Computed values

FrAgThTe3 (space group Cmcm) by r2SCAN+rVV10 -> formation enthalpy -1.19 eV/atom